DFT results

* La5TlS8 [I-4, #82]: DFT-HSE06 computed smallest direct band-gap energy Eg,dir 2.55 eV, computed band gap including spin-orbit coupling 2.12 eV, computed smallest same-k valence-to-conduction gap with SOC 2.52 eV
* TaZrMnO6 [P4_2nm, #102]: r²SCAN+U computed smallest direct band-gap energy Eg,dir 1.32 eV, computed band gap including spin-orbit coupling 1.29 eV